{"formula": "Si(CH3)2(OC(CF3)(CHC(CF3)(O))) adsorbate on the (0001) surface of ruthenium", "xc": "rev-vdW-DF2", "maximum O–C bond distance in the adsorbate [angstrom]": 1.42, "longest C–C bond in the adsorbed species [angstrom]": 1.53, "maximum C–F bond distance in the adsorbate [angstrom]": 1.37}
{"formula": "α-quartz silica", "sg": "P3_221", "case": "platinum interstitial defect, overall spin moment 1 μB when the defect charge is +1, 0 μB when it is 0", "xc": "DD-r²SCAN", "remark": "such values missed their lab check", "E_rel (q = +1, from the q = 0 geometry) [eV]": 1.99, "Huang-Rhys parameter for charge state +1, from the relaxed geometry of charge state 0": 100, "effective vibrational energy ħΩ of the charge +1 state along the +1/0 configuration coordinate [meV]": 17, "E_rel (q = 0, from the q = +1 geometry) [eV]": 1.61, "Huang-Rhys parameter for charge state 0, from the relaxed geometry of charge state +1": 78, "effective vibrational energy ħΩ of the charge 0 state along the +1/0 configuration coordinate [meV]": 17}